Simulation summary

With rVV10, we obtain for trigonal Hf$_{3}$TaSe$_{7}$Te in P3m1 (-1.5% axial strain in the [0001] direction) a volume per atom of 25 Å^3/atom.